Calculated properties

| crystal | symmetry | case | functional | remark | result |
|---|---|---|---|---|---|
| diamond cubic Si | Fd-3m | Bi on Si's site next to interstitial F, in its lowest form at each charge | DFT-HSE06 | the pair may not be bound; a charge isn't stable at this strain | formation energy relative to the unstrained crystal at -2% biaxial strain in the (001) plane, most stable orientation, defect charge +2, Fermi energy at the valence band edge 625 meV |
| amorphous SrTiO3 | - | reaction Ti-O + NH3 → Ti-NH2 + H-O of one molecule with one Ti-O bond, at one 1.98 Å bond picked for a low transition state and for a low product, with the attacked Ti bonded to 5 O, and the leaving O to 3 Ti and 1 Sr at angles of 96°, 107° and 156° to the bond | PBE0-D3(BJ) on r²SCAN+rVV10 geometries | a learned potential made the glass | calculated band gap at Γ of the host cell before the molecule is added 5.65 eV; calculated Γ–Γ gap of the periodic cell at the reactant-complex geometry 5.49 eV |
| F-terminated m-HfO2(-111) (18.3 F nm⁻²) | - | surface O atom (bonded to 3 Hf; 3.3 Å below the adsorbate-free surface's top heavy atom; one of 2 alike) beside intact adsorbed SiMe3(OMe), adsorption density 0.76 nm⁻² | r²SCAN+rVV10 | the surface is metastable, as it has a lower form; a bond of the surface opens | O-Hf bond length (min) 2.05 Å; largest bond length d(O–Hf) 2.12 Å |
| ZrO2(-111) (monoclinic, clean surface) | - | surface O atom (bonded to 2 Zr, and to Hf of the adsorbate; 0.1 Å above the adsorbate-free surface's top heavy atom) beside the adsorbed product of the step Hf(NMe2)3* → Hf(NMe2)2* + NMe2* (earlier: Hf(NMe2)4 dissociates at its bond to NMe2), adsorption density 0.75 nm⁻² | r²SCAN ΔSCF on r²SCAN+rVV10 geometries | its lab check passed, but had no case like this; the product may have lower forms | binding energy E_b of the oxygen 1s level with respect to the vacuum level of the surface without adsorbates (calibrated to one measured line) 535.17 eV; oxygen 1s core-electron binding energy shift (ΔCEBE) from the same level in the substrate 0.02 eV; O 1s initial-state shift vs. the substrate line -0.09 eV; relaxation contribution to the O 1s chemical shift with respect to the substrate peak 0.11 eV |
| molybdenum at the coincidence-lattice interface between the (001) faces of W and TiN | - | ground-state solute site, one solute per 0.80 nm² of interface, lattice-matched at 8:9 surface cells with a 45° twist, TiN strained by -0.2% and -0.2% | DFT-r2SCAN | an idealized interface, with no sites tried inside the TiN | d_min(Mo-N) at the Mo solute 2.20 Å; d_min(Mo-W) at the Mo solute 2.53 Å; d_min(Mo-Ti) at the Mo solute 2.55 Å; net Bader charge of the Mo solute 0.13 e; m_Hirshfeld of the Mo solute 0.00 Bohr magnetons; Voronoi volume of the Mo solute 16.3 Å³ |
| the reaction Ti(N(CH3)2)2Cl2* → Ti(CH3NCH2)(N(CH3)2)Cl2* + H* on Al-terminated γ-TiAl(110) precovered with 7.3 Cl per nm² | - | 1.37 nm² cell | harmonic transition-state theory on r²SCAN+rVV10//rev-vdW-DF2 | the same calculation in rev-vdW-DF2 missed its lab check on clean surfaces' barriers; the layer has a lower arrangement that the search missed; the barrier may be too high, as the path starts above the reactants' lowest state; the surface itself rearranges; counts from the reactant's rearranged layer; the top may be too high, as its layer is in a higher form than the reactant's; the search may have missed a lower arrangement of the layer; may include a further rebuilding of the surface; the layer is metastable; the barrier may be too low, as DFT didn't follow the whole path; any barrier to entering the layer is left out; the slab's lower magnetic state isn't used; may be too fast, as any rise to the separated fragments isn't counted | common logarithm of the reaction probability per surface collision from the gas phase at 300 °C, layer blocking not included -7.0 |
| the aqueous conversion of [Hg(CH2N5)2(H2O)2] (distorted seesaw, singlet, ligand bound by 2 ring N) to [Hg(CH2N5)2] (linear, singlet, ligand bound by 2 ring N) | - | balanced by liquid water; ligand, in any protonation state: 5-aminotetrazolate | LC-ωPBE-D3(BJ)/SMD//B3LYP-D4 with no outer waters | not checked against measurements | ΔG⦵ at 25 °C -13.9 kJ mol⁻¹ |
| wurtzite AlN | P63mc, no. 186 | Ge substitutional on Al paired with an O substitutional on N (GeAl–ON), charge +1, spin 1/2, about Cs symmetry, nucleus: Al with 1 O at 1.83 Å and 3 N at 1.86 to 1.89 Å, 3.29 Å from the atom with the most spin, mean of 2 alike | DD-PBE0 on HSE06 geometries | this charge is never the stable one | e²qQ/h of ²⁷Al 7.60 MHz; spin density integrated over the atom's Voronoi cell 0.005 electrons |
| the gas-phase ligand exchange BBr3 + AlI3 → BBr2I + AlBrI2 | - | - | transition-state theory with Eckart tunneling on ωB97M-V//ωB97X-D3(BJ) | not checked against measurements; overstated, as the saddle lies below the reactants | log10 of the per-collision reaction probability at 100 °C in the high-pressure limit -3.7; log10 of the per-collision reaction probability at 200 °C in the high-pressure limit -4.2; log10 of the per-collision reaction probability at 300 °C in the high-pressure limit -4.6; log10 of the per-collision reaction probability at 400 °C in the high-pressure limit -4.8 |
| an O vacancy near the interface of orthorhombic Hf0.5Zr0.5O2(100) on amorphous Al2O3 | - | 0.1 Å into the orthorhombic Hf0.5Zr0.5O2 from interface 2, at a site bonded to 1 Al + 1 Hf + 1 Zr | HISS | one site in one model; the same calculation in HSE06 missed its lab check | Hubbard U of the defect level, U_eff, with q = +1 as the middle charge state -0.59 eV |
| amorphous oxide of In and Zn in the atomic ratio 5:1 | - | H atom (neighbours In at 1.76 Å (which has 5 O), In at 1.94 Å (4 O), In at 2.14 Å (6 O); nearest O at 2.22 and 2.47 Å) at interstitial H (charge -1; as H on metal; nearest metals In at 1.8 Å, In at 1.9 Å, In at 2.1 Å, Zn at 3.1 Å and In at 3.4 Å) | HSE06 on r²SCAN geometries | such values missed their lab check, which had only other elements; a learned potential made the glass; the structure isn't a minimum in HSE06; usually not the lowest form at this charge | electric quadrupole coupling constant C_Q of the ²H nucleus 0.069 MHz; asymmetry parameter η of the electric field gradient tensor 0.56 |
| clean W(110) | - | Cl atom (bonded to Si, and to W of the surface; one of 3 alike) of intact adsorbed SiCl4, adsorption density 0.88 nm⁻² | RPBE ΔSCF on r²SCAN+rVV10 geometries | not checked against measurements; at best metastable, as a reacted form is lower | Cl 2p3/2 BE shift (after adding the work function of the surface without adsorbates, reference: Cl attached to Si in SiCl4 vapor) -1.29 eV |